Calculated properties

In$_4$NP$_3$ [Pmm2], neutral P on the In site (P$_{\mathrm{In}}$) (next to 1 N), supercell size: 32 atoms, reference: pure elements
functional: DFT-HSE06
remark: doubtful: it includes the strain energy of another functional's geometry
formation energy: 1.76 eV

AgPt$_3$ [P$\bar{6}$m2], neutral interstitial C atom (C$_{\mathrm{i}}$), platinum-rich, 36 atoms/cell
functional: r2SCAN+rVV10
remark: doubtful: it includes the strain energy of another functional's geometry
formation energy: 1.32 eV

In2AlSb3 [Pmmn], neutral F interstitial, 24-atom cell, from the pure elements
functional: DFT-r2SCAN
remark: doubtful: it includes the strain energy of another functional's geometry
formation energy: -3.49 eV

Mg15Si [P-6m2], neutral N interstitial, 48-atom cell, Si-rich
functional: DFT (LDA)
remark: doubtful: it includes the strain energy of another functional's geometry
formation energy: -2.27 eV

IrNaS$_2$ [P$\bar{3}$m1], neutral missing Ir atom (V$_{\mathrm{Ir}}$), supercell size: 36 atoms, reference: pure elements
functional: DFT-HSE06
remark: doubtful: it includes the strain energy of another functional's geometry
formation energy: 4.15 eV

AgCuHf$_2$ [P4mm], neutral interstitial B atom (B$_{\mathrm{i}}$), supercell size: 32 atoms, reference: pure elements
functional: DFT-PBEsol
formation energy: 0.64 eV

ScAgPtO4 [Imma], neutral O vacancy (next to 1 Ag, 1 Pt and 2 Sc), 28-atom cell, from the pure elements
functional: DFT (LDA)
remark: doubtful: it includes the strain energy of another functional's geometry
formation energy: 3.26 eV

TaRu2RhAl2 [P4mm], neutral Ru vacancy (site 3 of 4), 48-atom cell, from the pure elements
functional: DFT-PBEsol
remark: doubtful
formation energy: 1.56 eV